{"compound": "pristine tungsten (100) surface", "system": "one impact of a neutral 8 eV He atom, incident along the normal, on a line that passes 0.35 Å from W 1.5 Å below the top and 1.87 Å from W 3.1 Å below the top, slab at 0 K, at the moment of the greatest force on the projectile", "method": "RPBE on r²SCAN geometries", "remark": "not checked against measurements; one trajectory, not a mean", "potential energy (relative to the slab at rest and the projectile far away) [eV]": 7.55}